* Σ11 (113) symmetric tilt grain boundary about the [1-10] axis in fluorite CoSi2, with Si substituting for Co, areal solute density 1.07 atoms/nm²: RPBE (remark: not checked against measurements; the solute's site lies off the boundary plane) segregation energy from the same sort of site in bulk CoSi2 (negative if bound) (most stable site) 0.00 eV